The reaction [C4H8O]* + Ru(dmbd)(CO)3 → [C4H8O]Ru(dmbd)(CO)2* + CO (Ru(dmbd)(CO)3 = tricarbonyl(2,3-dimethylbutadiene)ruthenium) at a full inhibitor layer of butanal (bound by butanal → C4H8O*; 0.9 per nm²) on amorphous Si3N4 with 4.3 NH2 and 4.3 NH per 100 Å² of surface (1.16 nm² periodic slab, gas held at 10 Pa) was studied in transition-state theory on optB88-vdW//r2SCAN+rVV10 (remark: not checked against measurements; a spectator ligand has slipped on or left its metal; its edge-sharing tetrahedra may be unusually reactive; no saddle was found; one patch of a glass that a learned potential made; the products lie above the transition state; the slab has a lower form; with estimated vibrations), where its log10 of the net turnover frequency in s⁻¹ at 150 °C, neglecting competing reactions equals -18.6, its log10 of the net turnover frequency in s⁻¹ at 250 °C, neglecting competing reactions equals -14.9 and its log10 of the net turnover frequency in s⁻¹ at 350 °C, neglecting competing reactions equals -12.4.

The reaction O-H* + HfCl4 → O-HfCl3* + HCl at a full inhibitor layer of acetic acid (bound by AcOH + OH* → C2H3O2* + H2O; 0.7 per nm²) on methylated a-SiO2 representing SiOCH, with surface densities of 2.8 nm⁻² for Si-CH3 and 1.4 nm⁻² for OH (1.45 nm² periodic slab, gas held at 10 Pa) was studied in transition-state theory on r2SCAN+rVV10 (remark: not checked against measurements; one patch of a glass that a learned potential made; the slab may have a lower form; with estimated vibrations), where its log10 of the net turnover frequency in s⁻¹ at 150 °C, neglecting competing reactions equals -3.1, its log10 of the net turnover frequency in s⁻¹ at 250 °C, neglecting competing reactions equals -2.5 and its log10 of the net turnover frequency in s⁻¹ at 350 °C, neglecting competing reactions equals -2.1.